Calculated properties

1. ZnGaAlO4 [Imma]: r2SCAN highest phonon frequency 759 cm-1, highest longitudinal phonon frequency at gamma 759 cm-1, mean phonon frequency 411 cm-1, Debye temperature of the mean phonon frequency 788 K, widest phonon gap 0 cm-1, zero point energy 76.4 meV/atom